amorphous form of InGaZnO4, Zn atom (bonded to 4 O and 1 H; to 4 O without the defect; 1.79 Å from the defect) at interstitial H (charge -1; as H on metal; nearest metals Zn at 1.7 Å, Zn at 1.8 Å, In at 2.2 Å, Zn at 2.5 Å and In at 3.2 Å)
functional: r²SCAN
remark: not checked against measurements; a learned potential made the glass; usually not the lowest form at this charge; without the cell's charged background, about 0.2 eV higher per unit of positive charge; with the core hole its sign may differ
initial-state Zn 1s binding-energy shift (relative to its element's mean in the defect-free film): -0.01 eV
initial-state Zn 1s binding-energy shift (relative to the same atom without the defect): -0.15 eV